Computed values

alpha-tin(II) oxide, defect pair of a N substitutional on O and an O vacancy (N<sub>O</sub>–V<sub>O</sub>), charge +1, C1 symmetry by RPBE at r2SCAN's lattice → average distance between the defect N atom and 2 neighboring Sn atoms 2.158 Å